Simulation summary

According to r2SCAN, B2 PdAl [Pm-3m] has an imaginary part of the interband dielectric function at 3 eV of 9.0 and an imaginary part of the interband dielectric function at 5 eV of 5.1.